First-principles data

Q: What does ensemble Monte Carlo (on r2SCAN's valleys corrected by HSE06) give for cotunnite hafnia (bands: hse06, direction: fastest, kelvin: 300, field: 100, length: 50)?
A: The mean velocity of electrons over their first 50 nm at 100 kV/cm is 0.52 10⁷ cm/s and the electron mobility along the field by Monte Carlo is 75 cm²/(V s).